At the HSE level, the calcium-sulfur pair (Ca_Al–S_N) in wurtzite aluminum nitride (space group P6_3mc, hexagonal) (charge +1, spin 1/2, about Cs symmetry, nucleus: Al with 4 N at 1.86 to 1.90 Å, 1.9 Å from the atom with the most spin, mean of 2 alike) (remark: the sign means little, as η is near 1) shows an aluminum-27 nuclear quadrupole coupling eQV_zz/h of 5.76 MHz and a nuclear quadrupole coupling asymmetry η of 0.97. According to PBEsol on HSE06 geometries, the silicon-zirconium pair (Si_Al–Zr_Al) in α-aluminum oxide (charge -1, spin 1/2, about C1 symmetry, nucleus: Al with 6 O at 1.71 to 2.15 Å, 3.38 Å from the atom with the most spin) (remark: this charge is never the stable one) has an aluminum-27 nuclear quadrupole coupling eQV_zz/h of -11.6 MHz and an atomic spin population (Voronoi partitioning) of 0.006 electrons.